{"formula": "the aqueous cleavage of the Si-Br bond of Si(SiH3)3-Br (a cluster model of silicon after a halogen's etch) by water", "case": "no further explicit waters, etchant at 1 mol/L, direct path with no adduct", "xc": "PBE0-D3(BJ)/SMD//B3LYP-D4", "remark": "this method missed its lab check; rough, as its top isn't a saddle", "Gibbs energy barrier at 25 °C (largest rise from the reactants or any minimum reached first) [kJ/mol]": 114.0, "log10 of the Eyring rate per bond in s⁻¹ (25 °C, in pure water)": -7.2}
{"formula": "cobalt aluminide (CoAl)", "sg": "Pm-3m, no. 221", "case": "anti-site disordering, S = 0.91, where S = 1 is full order and S = 0 a random alloy, magnetic moments started ferromagnetic", "xc": "PBEsol", "remark": "from only two cells; a cell was relaxed with other moments than it ended with", "density of states at the Fermi level [states/(eV atom)]": 0.62, "energy above the perfect crystal [eV/atom]": 0.085}
{"formula": "V_O at the 180° domain wall parallel to (010) in the polar orthorhombic Pca2₁ phase of HfO2", "case": "with the tetragonal pattern reversed and the polar layers in register, which is locally Pbca, at -2% biaxial strain across the polar axis, charge 0, defect at (0.25, 0.75, 0.25) of the non-polar parent's cell, 3-fold O site, one defect per 52 Å² of wall", "xc": "LDA on r²SCAN+rVV10 geometries", "remark": "not checked against measurements", "binding energy to the wall (positive if they attract) [eV]": 0.019, "size of its energy difference between the two domains [eV]": 0.001}
{"formula": "amorphous In-Ga oxide (In:Ga = 1:2)", "case": "In atom (bonded to 5 O; to 6 O without the defect; 2.90 Å from the defect) at interstitial H (charge -1; as a hydroxyl; nearest metals Ga at 2.4 Å, Ga at 2.6 Å, In at 2.7 Å, Ga at 2.9 Å and In at 2.9 Å)", "xc": "LAK on r²SCAN geometries", "remark": "such values missed their lab check, which had only other elements; a learned potential made the glass; metals trap two of the electrons, and in HSE06 such forms are almost never as stable as charge +1; includes a lasting rearrangement of the glass", "quadrupole coupling C_Q of ¹¹⁵In [MHz]": 381}
{"formula": "bare NiSi(010), in the setting Pnma, whose b is the shortest axis", "case": "C atom (bonded to 3 H and Al) of intact adsorbed AlMeCl2, coverage 0.89 per nm²", "xc": "r²SCAN on r²SCAN+rVV10 geometries", "remark": "the thin slab distorts; the surface is metastable, as it has a lower form; at best metastable, as a reacted form is lower", "Bader charge of C (ground state) [e]": -0.71}
{"formula": "an O vacancy holding one H in amorphous In-Ge oxide (In:Ge = 5:1)", "case": "12 sampled sites that can trap electrons, Fermi level at the conduction band minimum", "xc": "DD-PBE0", "remark": "a learned potential made the glass; not checked against measurements", "share of sites whose stable charge is +1 [%]": 100}
{"formula": "CH2CH2I on Cl-precovered Mo(110) (8.9 Cl/nm²)", "case": "A = 1.12 nm²", "xc": "rev-vdW-DF2", "remark": "the layer rearranges into a higher form than its reference, and a lower one may exist", "shortest bond from adsorbate C to surface Mo [Å]": 2.34, "longest C-H bond length within the adsorbate [Å]": 1.11, "C-C bond length within the adsorbate [Å]": 1.50, "C-I bond length within the adsorbate [Å]": 2.22}
{"formula": "bare AlN(10-10) surface", "case": "C atom (in C2H6N; bonded to 3 H and N; C-N 1.42 Å) of reacted W(NtBu)2(NMe2)2 (split into C10H24N3W (on Al and N) and C2H6N (on Al)), surface coverage 0.59 nm⁻²", "xc": "HSE06 ΔSCF on r²SCAN+rVV10 geometries", "remark": "not checked against measurements; other products may be lower", "core-level C 1s binding-energy shift (relative to C bonded to 3 H and N in gaseous W(NtBu)2(NMe2)2) [eV]": -0.34}
{"formula": "amorphous oxide with a metal composition of In:Ga:Zn = 10:1:1", "case": "In atom (bonded to 6 O at 2.04 to 2.43 Å), defect-free quenched configuration #6", "xc": "HSE06 on r²SCAN geometries", "remark": "such values missed their lab check, which had only other elements; a learned potential made the glass", "quadrupole coupling C_Q of ¹¹⁵In [MHz]": -284}
{"formula": "intermediate in the aqueous cleavage of the Si-O bond of Si(OSiH3)(CH3)2-OSiH3 (a cluster model of a low-k organosilicate) by water (helped by NH3)", "case": "3 further explicit waters, etchant at 1 mol/L, associative path; at this point: adduct", "xc": "B3LYP-D4/C-PCM", "Si-O distance (bond to the leaving group) [Å]": 1.894}
{"formula": "h-boron nitride", "sg": "P63/mmc, no. 194", "case": "B on the N site neighboring a N vacancy, at the measured lattice, charge 0, spin 1/2, about Cs symmetry, nucleus: B with 3 B at 1.58 to 1.63 Å, part of the defect and with the most spin", "xc": "HSE06", "remark": "in a test radical the isotropic part was over 25% off the all-electron value", "principal ¹¹B hyperfine value (smallest in size) [MHz]": -19.3, "principal ¹¹B hyperfine value (middle in size) [MHz]": -21.5, "principal ¹¹B hyperfine value (largest in size) [MHz]": 43.1, "core-polarization part of the isotropic ¹¹B hyperfine coupling [MHz]": -27.0}
{"formula": "amorphous In-Ga mixed oxide with a molar In-to-Ga ratio of 1:5", "case": "O atom (bonded to 1 In and 2 Ga; 2.96 Å from the defect) at an O vacancy (charge +2; the missing O was bonded to 3 Ga; nearest metals Ga at 2.1 Å, Ga at 2.4 Å, Ga at 3.0 Å, Ga at 3.1 Å and Ga at 3.6 Å)", "xc": "r²SCAN", "remark": "not checked against measurements; a learned potential made the glass; includes a lasting rearrangement of the glass; without the cell's charged background, about 0.2 eV higher per unit of positive charge; with the core hole its sign may differ", "initial-state O 1s binding-energy shift (relative to its element's mean in the defect-free film) [eV]": 0.13, "initial-state O 1s binding-energy shift (relative to the same atom without the defect) [eV]": -0.05}
{"formula": "gaseous BCl3(py)", "case": "name: trichloro(pyridine)boron", "xc": "binary-encounter-Bethe (BEB) theory on G0W0 levels//ωB97X-D3(BJ)", "remark": "not checked against measurements", "total electron-impact ionization cross section at 100 eV [Å²]": 24.3, "total electron-impact ionization cross section at 200 eV [Å²]": 19.0, "total electron-impact ionization cross section at 500 eV [Å²]": 11.0, "total electron-impact ionization cross section at 1000 eV [Å²]": 6.63}
{"formula": "Ca-doped layered hexagonal ZnS (25% of cation sites, layers held flat)", "case": "zero external stress, random alloy modelled by one Zn36Ca12S48 SQS", "xc": "r²SCAN+rVV10", "volume per cation site [Å³]": 42.37, "c/a ratio": 1.380}
{"formula": "gaseous InF3", "case": "name: indium trifluoride", "xc": "G0W0@ωB97X-D3(BJ)//ωB97X-D3(BJ)", "binding energy of occupied level 1 (counted from the highest, with levels of like energy grouped) [eV]": 14.3}
{"formula": "cubic gallium antimonide", "case": "Be atom occupying a Ga lattice site neighboring a Te atom occupying a Sb lattice site, charge 0, C3v symmetry, local vibrational mode: the 2nd highest of 2", "xc": "RPBE at r²SCAN's lattice", "harmonic wavenumber (64-site cell, one k-point) [cm-1]": 387}
{"formula": "rutile tin dioxide", "sg": "P42/mnm, no. 136", "case": "Cr atom occupying a Sn lattice site, charge 0, spin 1, about D2h symmetry, nucleus: Sn with 6 O at 2.06 to 2.08 Å, 3.69 Å from the atom with the most spin, mean of 4 alike", "xc": "HSE06", "remark": "the isotropic part lacks core polarization", "principal ¹¹⁹Sn hyperfine value (smallest in size) [MHz]": -25.8, "principal ¹¹⁹Sn hyperfine value (middle in size) [MHz]": -26.1, "principal ¹¹⁹Sn hyperfine value (largest in size) [MHz]": -29.4}
{"formula": "tungsten interfacial diffusion at the coincidence-lattice interface of Cu(111) against Si3N4(0001) in its β phase", "case": "coincidence-site match of 9:1 surface cells, θ = 0°, Si3N4 strain -0.3%, -0.3%", "xc": "r²SCAN", "remark": "this method missed its lab check; an idealized interface", "segregation energy from its most stable site in bulk Cu (negative if bound) [eV]": -0.59}
{"formula": "reaction Ru(EtCp)(dmpd)* → Ru(cyclo[C(CH2CH3)CCHCHCH])(dmpd)* + H* on Ru(10-15) precovered with 5.9 NH per nm²", "case": "1.69 nm² cell, dmpd: 2,4-dimethylpentadienyl", "xc": "harmonic transition-state theory on RPBE//rev-vdW-DF2", "remark": "the layer rearranges into a higher form than its reference, and a lower one may exist; the search may have missed a lower arrangement of the layer; may be too fast, as any rise to the separated fragments isn't counted", "log10 of the reaction probability per collision from the gas (300 °C, if the layer doesn't block it)": -25.7}
{"formula": "reaction MoBr* → Mo* + Br* on Si-terminated Mo3Si(110) precovered with 14.8 Si per nm²", "case": "A = 1.35 nm²", "xc": "RPBE//rev-vdW-DF2", "remark": "the layer has a lower arrangement that the search missed; the surface itself rearranges; the layer rearranges into a higher form than its reference, and a lower one may exist", "energy of the transition state less that on the clean surface, both relative to the gas [eV]": -0.79}
{"formula": "amorphous In-Ga-Zn oxide (In:Ga:Zn = 2:1:1)", "case": "In atom (bonded to 6 O; 3.75 Å from the defect) at an O vacancy with one H 3.4 Å away (charge -1; as H on metal; the missing O was bonded to 3 In and 1 Zn; the metals nearest to the vacant site are Ga at 1.6 Å, In at 1.7 Å, In at 2.4 Å, Zn at 3.0 Å and In at 3.6 Å)", "xc": "r²SCAN", "remark": "such values missed their lab check, which had only other elements; a learned potential made the glass; metals trap two of the electrons, and in HSE06 such forms are almost never as stable as charge +1; the sign means little, as η is near 1", "quadrupole coupling C_Q of ¹¹⁵In [MHz]": 141, "field-gradient asymmetry η": 0.93}
{"formula": "fluorite calcium fluoride", "case": "fluorine divacancy, lowest-energy structure taken separately for each charge", "xc": "r²SCAN", "remark": "the supercell may bias an open shell's anisotropy; not checked against measurements", "slope of the formation energy with tensile biaxial strain in the (001) plane (charge -1, Fermi level at the valence band top, minimum over orientations) [meV/%]": -78, "slope of the formation energy with tensile biaxial strain in the (001) plane (charge -1, Fermi level at the valence band top, maximum over orientations) [meV/%]": -67, "slope of the formation energy with tensile strain under uniaxial stress along [110] (charge -1, Fermi level at the valence band top, minimum over orientations) [meV/%]": -32, "slope of the formation energy with tensile strain under uniaxial stress along [110] (charge -1, Fermi level at the valence band top, maximum over orientations) [meV/%]": -9}
{"formula": "ditungsten nitride (W2N)", "sg": "I41/amd, no. 141", "case": "freestanding 0.48-nm-diameter nanowire oriented along the [110] direction, W6N3 per period, 9 atoms in total", "xc": "r²SCAN", "remark": "partly reconstructed from the ideal cut; magnetic here, unlike the bulk, perhaps spuriously; functionals differ widely on its moments; another spin state competes", "density of states at the Fermi level [states/(eV atom)]": 0.301}
{"formula": "one Pb atom on a free-standing trigonal-prismatic (1H) WSe2 monolayer with two adjacent Se top-bottom pairs missing", "xc": "r²SCAN+rVV10", "remark": "not checked against measurements; leaving the opening costs more", "barrier to pass through the sheet from where it lands [eV]": 2.27}